Calculated properties

At the PBEsol + dilute-defect thermodynamics with r²SCAN vibrations level, the Si_Pd defect in PdSi in #62 (remark: not checked against measurements) shows a base-10 logarithm of the equilibrium number of defects per lattice site at 400 °C in the stoichiometric compound of -11.0, a log10 of the equilibrium defect concentration per lattice site at 400 °C with 0.2 at.% excess Pd of -19.7 and a log10 of the equilibrium defect concentration per lattice site at 400 °C with 0.2 at.% excess Si of -2.7.
At the ωB97M-V//ωB97X-D3(BJ) level, the gas-phase dissociation ZrCl4(SMe2)⁺ (in loosely held pieces) → ZrCl3(SMe2)⁺ + Cl (remark: not checked against measurements) shows an energy of dissociation at 0 K of 1.90 eV.
At the r²SCAN+rVV10//rev-vdW-DF2 level, adsorbed SiI3N(CH3)2 on Si-terminated C54-TiSi2(111) (remark: the same calculation in rev-vdW-DF2 missed its lab check on binding energies) shows an adsorption free energy in the harmonic approximation at 200 °C and 10 Pa of 0.58 eV, an adsorption free energy in the harmonic approximation at 300 °C and 10 Pa of 0.87 eV and an adsorption free energy in the harmonic approximation at 400 °C and 10 Pa of 1.16 eV.
At the RPBE//r²SCAN+rVV10 level, Mo(C6H6)2 adsorbed on clean molybdenum (110) surface (A = 1.12 nm² per cell) (remark: not checked against measurements; a structure isn't fully relaxed; crowded by its periodic images; the adsorbed molecule has a nearly broken bond) shows a molecular adsorption energy, E(surface + molecule) − E(surface) − E(molecule) of -1.05 eV.
At the LAK + Boltzmann transport with a constant mean free path level, Hf5Pd9P7 in Amm2 (r2SCAN structure, axes a < c < b) (remark: not checked against measurements) shows a transverse ordinary magnetoresistance Δρ/ρ0 (three-axis mean, B × mean free path = 100 T·nm) of 3.4 %, a transverse ordinary magnetoresistance Δρ/ρ0 (three-axis mean, B × mean free path = 1000 T·nm) of 73 %, a longitudinal orbital MR (three-axis average, field × mean free path = 100 T nm) of 1.4 % and a longitudinal orbital MR (three-axis average, field × mean free path = 1000 T nm) of 26 %.
At the LAK on r²SCAN geometries level, an O atom (bonded to 4 In at 2.09 to 2.31 Å) (the lower in coupling of 2 such) in amorphous In2O3 (defect-free, quenched sample 3) (remark: such values missed their lab check; a learned potential made the glass; the sign means little, as η is near 1) shows a ¹⁷O quadrupolar coupling constant C_Q of -3.58 MHz.
At the rev-vdW-DF2//r²SCAN+rVV10 level, a full inhibitor layer of dichlorodimethylsilane (bound by SiMe2Cl2 → SiC2H6Cl* + Cl*) on bare TiN(100) (1.78 nm² cell, 1.7 molecules per nm²) (remark: r2SCAN+rVV10 missed its lab check on layers' densities and losses; its electronic state is in doubt) shows an average ΔE of reaction per molecule of -1.41 eV and a reaction energy for reinstating the most weakly bound molecule in the layer of -1.39 eV.
According to r²SCAN+rVV10, one HCl molecule in amorphous silicon oxycarbide with 9% C and no H (modelled as Si42C10O64) (at one cell's lowest site, centred 3.16 Å from the nearest atom of the undisturbed glass, closest contact H to O 1.96 Å, at rest) (remark: the glass is a bond-switching model; for the intact gas, which may also react with the glass) has a net Bader charge on the molecule of -0.01 e, a molecular bond length d of 1.292 angstrom, a maximum atomic displacement of the glass of 0.03 angstrom and a glass deformation energy E_def of 0.02 eV.
At the r2SCAN level, F at the Ir/TaN coincidence phase boundary, (111) plane of Ir against the Ta-terminated (0001) plane of WC-type TaN (solute at its lowest-energy site, one per 1.02 nm², with TaN strained 2.7% and 2.7% to fit a 16:13 surface-cell match at 13.9° rotation) (remark: an idealized interface, with no sites tried inside the TaN) shows a nearest Ta neighbor distance of the F solute of 2.05 angstrom, a nearest N neighbor distance of the F solute of 2.43 angstrom, a net Bader charge of the F solute of -0.79 e, a Hirshfeld magnetic moment of the F solute of 0.00 μ_B and a fluorine solute atomic volume from Voronoi analysis of 11.4 Å³.
At the DD-PBE0 on HSE06 geometries level, the C_Al–O_i pair in alpha-Al2O3 in #167 (charge state 0, total spin 1/2, approximate point group C1) (remark: this charge is never the stable one) shows an integrated spin density summed over all Al sites of -0.01 electrons, an integrated spin density summed over all C sites of 0.05 electrons and an integrated spin density summed over all O sites of 0.96 electrons.
According to RPA@PBEsol//r²SCAN+rVV10, BCl3 on Si(100)-(2×1) with each dimer atom capped by a single H (not dissociated, surface concentration 0.85E14 cm-2) (remark: not checked against measurements) has an adsorption energy (negative if bound) of -0.21 eV.
According to r²SCAN+rVV10, the reaction [C2H3O2]* + HfCl4 → Cl* + [C2H3O2]HfCl3* at a full inhibitor layer of acetic acid (bound by AcOH + OH* → C2H3O2* + H2O; 4.1 per nm²), less one molecule per cell, on amorphous TiO2 with 4.1×10¹⁴ OH/cm² (A = 1.46 nm² per cell) (remark: one patch of a glass that a learned potential made) has a reacting Hf···O separation at the transition state of 2.19 angstrom, a reacting Cl···Ti separation at the transition state of 2.38 angstrom, a reacting Hf···Cl separation at the transition state of 2.99 angstrom and a reacting O···Ti separation at the transition state of 3.57 angstrom.
At the LDA + Landauer transport level, the Σ19 (116)[1-10] symmetric tilt grain boundary in bcc V (remark: the same calculation in r2SCAN missed its lab check; its magnetic state is unsure; may not be converged) shows a specific resistance for spin-up electrons of 1.13 fΩ m² and a RA_↓ of 1.13 fΩ m².
At the DD-PBE0 level, the O-site N dopant in amorphous InGaZnO (In/Ga/Zn = 2/1/1) (O site with Zn–O = 1.98 Å and In–O = 2.07, 2.15, 2.28 Å before defect formation, EF = E_CBM, chemical potentials from ½N2 and ½O2) (remark: a learned potential made the glass; not checked against measurements, and a related check on crystals missed; a single hole may be bound too weakly; one site in one model) shows a formation energy in charge state 0 of 5.13 eV.
At the r2SCAN level, an interfacial Si dangling bond (O₂Si back-bonds) at the Si(001)/SiO2 interface, structural model 2 (in the amorphous SiO2, 0.9 Å away from interface 1) (remark: one site in one model; shallow levels aren't counted; the defect moves or rebonds away from this site) shows a stable charge state throughout the Si band gap of 1 e.
According to ωB97M-V/SMD//B3LYP-D4, Si-Si scission by HF(aq) (Si model cluster: Si(OH)2F-SiH3) (extra explicit waters: 3, etchant: 1 M, mechanism: associative) (remark: this method missed its lab check; the change with temperature is unreliable) has a Gibbs free energy barrier at 80 °C (largest rise from the reactants or any preceding minimum) of 91.3 kJ mol⁻¹ and a log10 k (Eyring, per bond, k in s⁻¹, 80 °C, 1 M etchant) of -0.6.
According to CCSD(T)//ωB97X-D3(BJ), Br⁻ formation from gaseous HfClBr2 by electron-induced ion-pair dissociation, leaving HfClBr⁺ (remark: not checked against measurements) has a thermodynamic threshold energy at 0 K of 8.71 eV.
According to HSE06 (partly with r²SCAN force constants) + T-matrix and Boltzmann transport, the Cu_i defect in beta-Ga2O3 (1E20 defects/cm3, charge +1 each, free-carrier scattering off, lattice constants b < c < a) (remark: the same calculation in r2SCAN missed its lab check on dopants that give free carriers; the defect's scattering is probably a little low) has a lattice contribution to the thermal conductivity parallel to a at 300 K of 10.6 W m-1 K-1, a b-axis lattice thermal conductivity κ_lat at 300 K of 16.5 W m-1 K-1 and a lattice thermal conductivity perpendicular to the ab plane at 300 K of 14.2 W m-1 K-1.
According to r²SCAN on r²SCAN+rVV10 geometries, a Si atom (in C3H9Si; bonded to 3 C, and to 3 Ru of the surface) of reacted SiHMe3 (split into C3H9Si (on Ru) and H (on Ru)) on adsorbate-free Ru(0001) (0.99 nm⁻² coverage) (remark: other products may be lower) has a net Bader charge of the silicon atom in the ground state of 2.13 e, a Bader charge of Si with the core hole (hole charge included) of 1.15 e and an increase in the adsorbate's Bader electron population with the core hole (an overestimate of the charge transfer) of 1.02.
According to ωB97M-V//r²SCAN+rVV10, the reaction O-H* + Ru(EtCp)2 → O-Ru(EtCp)* + EtCpH (Ru(EtCp)2 = bis(ethylcyclopentadienyl)ruthenium) at a full inhibitor layer of butanethiol (bound by BuSH + OH* → C4H9S* + H2O; 3.0 per nm²) on hydroxylated monoclinic ZrO2(-111) facet bearing 4.5 bridging OH groups per square nanometer (A = 1.33 nm² per cell) (remark: not checked against measurements; from a constrained structure, not a true saddle) has a saddle-point energy relative to the isolated reactants of 2.92 eV, an activation energy from the adsorbed state of 3.99 eV and an ETS(inhibited) − ETS(uninhibited), each at its best site of 1.91 eV.
At the optB88-vdW//rev-vdW-DF2 level, the reaction Pt(MeCp)(CH3)3* → Pt(CH3)3* + (MeCp)* on Si-terminated PtSi(011) (axes b < a < c) (remark: this method puts whole depositions too far uphill) shows a reaction energy at infinite separation of the adsorbed species of -1.79 eV.
According to rev-vdW-DF2, the fragmentation of surface-bound CHCHCHC into CHCHC and CH adsorbates on NiSi(010) (Ni and Si in the terminating layer, unit cell edges b < a < c) (remark: the surface itself rearranges) has a stretched C–C distance of the dissociating bond in the transition state of 2.30 angstrom, a ν_imag of the transition state (magnitude, slab frozen) of 64 cm-1, a Q_ads^TS (Bader, net) of -2.69 e and a ΔZPE‡ (forward) of -0.10 eV.
According to r2SCAN, an O atom (bonded to 2 In and 1 Ga; 3.06 Å from the defect) at an O vacancy holding one H (charge -1; as H on metal; the missing O was bonded to 4 In; nearest metals Ga at 1.7 Å, In at 1.7 Å, In at 1.8 Å, In at 3.2 Å and Zn at 3.6 Å) in amorphous In-Ga-Zn-O (In:Ga:Zn = 4:1:1) (remark: such values missed their lab check; a learned potential made the glass; it may ionize in a larger cell; metals trap two of the electrons, and in HSE06 such forms are almost never as stable as charge +1; the sign means little, as η is near 1) has a ¹⁷O quadrupolar coupling constant C_Q of -3.48 MHz and a η (EFG) of 0.95.
According to r2SCAN, zinc blende AlN with Ca on 4.17% of the cation sites and Si on 4.17% of the cation sites (stress-free, one quasi-random Al44Ca2Si2N48 cell) (remark: not checked against measurements) has a cell parameter a of 4.396 angstrom.